Crystal	Space group	Case	Functional	Result
Ni<sub>2</sub>AuIn	P4/mmm, tetragonal	-	r2SCAN	density 12.40 g/cm³; mean distance to the nearest neighbour 2.688 Å; lattice constant a 3.999 Å; lattice constant c 3.592 Å; mean distance from the Ni site to its 12 nearest neighbours 2.735 Å
HfSnPtS<sub>6</sub>	P312, trigonal	-	BEEF-vdW	volume 24.2 Å³ per atom
Mg<sub>2</sub>PdNi	P4/mmm, tetragonal	-	PET-OMat-S (machine-learned potential)	volume 15.1 Å³ per atom
Ti3NbAl2	P-3m1	-	r2SCAN	density of states within about 0.2 eV of the Fermi level 0.957 states/eV per atom
CdHg<sub>4</sub>Se<sub>3</sub>Te<sub>2</sub>	Cm, monoclinic	-	SG4	volume 31.0 Å³ per atom
Ba<sub>3</sub>CdN<sub>2</sub>O	P4/mmm, tetragonal	-	PBEsol	lowest optical phonon at the zone centre (negative if imaginary) 38.36 cm⁻¹
In<sub>2</sub>AlGaSe<sub>4</sub>	C2, monoclinic	-	MACE-MPA-0 (machine-learned potential)	formation energy -0.60 eV per atom
ZnIn<sub>2</sub>SnO<sub>6</sub>	R3, rhombohedral	+1.2% uniaxial strain parallel to [0001]	r2SCAN+rVV10	energy relative to the unstrained cell 0.910 meV/atom; uniaxial stress, positive in tension 2.050 GPa
Eu<sub>3</sub>InO	Pm-3m, cubic	-	PBEsol+SOC	calculated band gap 0.00 eV
ordered Ge<sub>0.25</sub>Si<sub>0.75</sub>C	P-4m2, tetragonal	+3% strain along the [001] axis, no transverse cell relaxation	r2SCAN	mean distance to the nearest neighbour 1.918 Å; shortest distance from Ge to its first shell of neighbours 1.977 Å; longest distance from Ge to its first shell of neighbours 1.977 Å
cubic manganese hexafluorozirconate	-	under biaxial strain of -1% in the (001) plane	r2SCAN+rVV10	largest spin moment on one atom 4.403 μB; energy relative to the unstrained cell 2.282 meV/atom; mean in-plane stress, positive in tension -2.184 GPa
spinel zinc gallate	-	+1.5% uniaxial strain parallel to [110]	HSE06	lowest optical phonon at the zone centre (negative if imaginary) 131.2 cm⁻¹
3R-tantalum diselenide	-	-	HSE06+D3(BJ)	density of states within about 0.2 eV of the Fermi level 0.607 states/eV per atom; mean Fermi velocity 3.550 10⁵ m/s
RhCu5	P4/mmm	-	HSE06	calculated band gap 0.00 eV
Ge<sub>5</sub>Si<sub>2</sub>C	Cmm2, orthorhombic	at 12 GPa	PET-OMat-S (machine-learned potential)	volume 17.3 Å³ per atom
HfMnIrRh	F-43m, cubic	-	PET-OMat-S (machine-learned potential)	shear modulus (Hill average) 55.94 GPa; Young's modulus (Hill average) 151.9 GPa; elastic constant C11 212.3 GPa; elastic constant C12 161.7 GPa; elastic constant C44 94.39 GPa; Poisson's ratio (Hill average) 0.358